Compound	Symmetry	System	Theory	Remark	Result
Al3BP3As	#25	under biaxial strain of +1.5% in the (001) plane, other dimensions fixed	DFT-PBEsol	doubtful	static dielectric constant ε0 11.8
Zn3C	R-3m	-	hybrid DFT (HSE06)	doubtful: it includes the strain energy of another functional's geometry	ΔEf 0.84 eV/atom
TiAgAl5	P4/mmm	-	DFT-PBEsol	-	DOS within ~0.2 eV of EF 0.396 states/eV per atom; G_Hill 50.34 GPa; polycrystalline Young's modulus (Hill) 129.0 GPa; C11 169.4 GPa; C12 50.44 GPa; C13 82.70 GPa
Cd2Sn2AsP3	C2	-	WC	-	atomic volume 25.7 A^3/atom
stannite-type Cu2ZnSiTe4	-	uniaxial [110] strain of +1.5%	DFT-PBEsol	-	minimum optical phonon frequency ω_min at the Γ point (imaginary modes negative) 52.78 cm-1
Ta6NiPt3	Amm2	+1.5% biaxial strain in the (100) plane	DFT-PBEsol	-	computed band gap 0.00 eV
Hf2NbS3Te3	#156	-	r²SCAN+rVV10	without LO-TO splitting	ω_max(Γ) 317 cm-1
ZrSe2	#166	under 2 GPa	rev-vdW-DF2	-	atomic volume 24.6 A^3/atom
Rb2Na2HgP2	#166	-	DFT-PBEsol	-	effective mass of electrons 0.28 m_e
LiAlGe	#216	-	DFT (LDA)	-	K0 65 GPa
Sr2NbO4	#139	-	hybrid DFT (HSE06)	without LO-TO splitting	ω_max(Γ) 611 cm-1
Ag2AlF5	#71	-	DFT-PBEsol	-	K0 73 GPa